When Mg5PdZn4 [P4/mmm] is calculated with DFT (r2SCAN), the Re(ε) at 633 nm is -28 and the ε″(633 nm) is 14.
When HfVPt6 [No. 123] is calculated with DFT (r2SCAN), the calculated band-gap energy (incl. SOC) is 0.00 eV.
When CaPtAl4Ge2 [No. 166] is calculated with DFT (r2SCAN), the d_NN(Pt–Al) is 2.55 Å, the d_NN(Al–Ge) is 2.56 Å and the d_NN(Ca–Ge) is 3.04 Å.
We ran DFT (r2SCAN) on Y6CoZn [No. 139] and found that its ρλ along the worst axis is 56.1 ×10⁻¹⁶ Ω m².